DFT results

[revPBE] La2Sb(1 0 0) [I4/mmm, no. 139], t_film = 4.7 Å (remark: doubtful: it includes the strain energy of another functional's geometry): specific surface energy = 0.8 J/m2
[DFT (PBE)] AlBAs2(11-20) [R3m, no. 160], t_film = 13.0 Å: computed minimum direct band gap = 0.792 eV
[DFT (PBEsol)] B4 magnesium oxide(11-20), t_film = 6.6 Å: specific surface energy = 1.5 J/m2; vs lab value: MgO (Fm-3m): surface energy = 1.2 J/m² (single crystal, solid-vapour)
[DFT-LDA] α-germanium monosulfide, 2D sheet, 1 monolayer (remark: doubtful): hole effective mass (harmonic mean over directions) = 0.378 m₀